CaZn2Al2 [I4/mmm, No. 139], after r2SCAN structural relaxation | PBEsol + Boltzmann transport with a constant mean free path (remark: not checked against measurements) | transverse orbital magnetoresistance Δρ/ρ (averaged over three axes, with field times mean free path at 100 T nm) 1.4 % | transverse orbital magnetoresistance Δρ/ρ (averaged over three axes, with field times mean free path at 1000 T nm) 34 % | longitudinal orbital magnetoresistance Δρ/ρ (averaged over three axes, with field times mean free path at 100 T nm) 0.75 % | longitudinal orbital magnetoresistance Δρ/ρ (averaged over three axes, with field times mean free path at 1000 T nm) 13 %
LiCu2Si [Fm-3m], r2SCAN structure | r²SCAN + Boltzmann transport with a constant relaxation time (remark: this method missed its lab check on Hall coefficients for a constant mean free path) | ordinary weak-field Hall coefficient at 295 K (negative if electron-like) 1.34 ×10⁻¹⁰ m³/C
LaPdSn2 [Cmcm, No. 63], geometry optimized at the r²SCAN level, axis convention a < c < b | DFT-PBEsol | product ρλ of resistivity and mean free path (constant mean free path, along a) 16.4 ×10⁻¹⁶ Ω m² | product ρλ of resistivity and mean free path (constant mean free path, along b) 30.9 ×10⁻¹⁶ Ω m² | product ρλ of resistivity and mean free path (constant mean free path, along c) 15.0 ×10⁻¹⁶ Ω m² | product ρλ of resistivity and mean free path (constant mean free path, from the conductivity's mean over directions) 18.8 ×10⁻¹⁶ Ω m²
SiH4 on fluorinated rutile TiO2(110) (5.2 terminal F and 5.2 bridging F per nm²), non-dissociative adsorption, θ = 0.87 nm⁻² | RPBE-D3//r²SCAN+rVV10 (remark: not checked against measurements; depends on the slab's thickness; the surface is metastable, as it has a lower form; at best metastable, as a reacted form is lower in r2SCAN+rVV10) | adsorption energy (negative if bound) -0.19 eV
Al2La [Fd-3m, No. 227], interstitial La (La_i), displacing one Al atom from its lattice site | RPBE + dilute-defect thermodynamics (remark: not checked against measurements) | effective formation energy at low temperature (stoichiometric crystal) 4.06 eV
polar orthorhombic (Pca21) HfO2 with Al on 6.25% of the cation sites and compensating vacancies on 1.56% of the O sites, (001) film at +1% biaxial strain, one quasi-random Hf30Al2O63 cell, uniform polarization reversal through the tetragonal structure | DFT (LDA) (remark: not checked against measurements; the tetragonal structure is no minimum here, so the path may pass by others) | switching barrier 54.8 meV per formula unit | energy of the reversed state relative to the start, with the dopants left in place 35.5 meV per formula unit | spontaneous polarization (half the charge switched along c) 45.2 μC/cm²
the gas-phase dissociation SnFCl3 → SnCl3 + F | CCSD(T)//ωB97X-D3(BJ) (remark: not checked against measurements) | bond dissociation energy at 0 K 4.71 eV
S substituting for Rh at the Σ3 (112)[1-10] symmetric tilt grain boundary in RhAl with the CsCl structure, one segregated atom for every 0.87 nm² of boundary | DFT (r2SCAN) (remark: not checked against measurements) | segregation energy from a substitutional site in bulk RhAl (negative if bound) (most stable site) -1.56 eV
bare C54-TiSi2(001), MoCl5 adsorbed on a full inhibitor layer of butanal (bound by butanal → C4H7O* + H*; 3.8 per nm²), 1.57 nm² cell | optB88-vdW//r²SCAN+rVV10 (remark: not checked against measurements; includes a rearrangement of the surface; the inhibitors move aside, over an unknown barrier; the slab has a lower form) | molecular adsorption energy (negative if bound) -2.67 eV
Br⁻ + GeF3⁺ ion-pair channel of gas-phase GeF3Br under electron impact | ωB97M-V//ωB97X-D3(BJ) (remark: not checked against measurements) | thermochemical threshold energy at 0 K 10.17 eV
conversion of adsorbed Mo(NH)F3 to adsorbed Mo(HF)NF2 on Mo/N-terminated β-Mo2N(001) | r²SCAN+rVV10//rev-vdW-DF2 (remark: the same calculation in rev-vdW-DF2 missed its lab check) | activation barrier from the adsorbed reactant 2.26 eV
Σ3 (55-7)/(-1-13)[1-10] asymmetric tilt grain boundary in rock-salt TiN | DFT (r2SCAN) | shortest N-N distance 2.41 Å | shortest N-Ti distance 1.98 Å | shortest Ti-Ti distance 2.51 Å
amorphous gallium-zinc oxide (5:1 Ga:Zn), O atom (bonded to 2 Ga and 2 Zn; to 2 Ga and 1 Zn without the defect; 3.42 Å from the defect) at an O vacancy holding two H (charge +2; as one H on metal and a hydroxyl; the missing O was bonded to 2 Ga and 2 Zn; nearest metals Ga at 1.8 Å, Zn at 2.2 Å, Ga at 2.3 Å, Zn at 2.5 Å and Ga at 3.2 Å) | HSE06 on r²SCAN geometries (remark: such values missed their lab check; a learned potential made the glass) | quadrupole coupling C_Q of ¹⁷O -2.94 MHz
gaseous SiH3F⁺, doublet, in loosely held pieces, cation of: fluorosilane | ωB97X-D3(BJ) | highest Hirshfeld spin population on one H atom 0.13 | Hirshfeld spin population on the F atom 0.07
freestanding HfO2 membrane with (100) faces and 8 cation layers, derived from the tetragonal P42/nmc polymorph, Miller indices referred to a 3.6 × 3.6 × 5.2 Å cell, 1 NH3 adsorbed per 37 Å² surface cell on each side | r²SCAN+rVV10 (remark: not checked against measurements; it may have no barrier to the lower form; only metastable) | mean bond length in cation layer 1 (counted from the surface, mean of both faces) 2.088 Å | mean bond length in cation layer 2 (counted from the surface, mean of both faces) 2.150 Å | mean bond length in cation layer 3 (counted from the surface, mean of both faces) 2.120 Å | mean bond length in cation layer 4 (counted from the surface, mean of both faces) 2.133 Å
gaseous i-C3F7OCH3, name: heptafluoroisopropyl methyl ether | B2GP-PLYP-D3(BJ)//ωB97X-D3(BJ) (remark: not checked against measurements) | adiabatic electron affinity (the anion is in loosely held pieces) 0.77 eV | anion vertical detachment energy (the anion is in loosely held pieces) 5.00 eV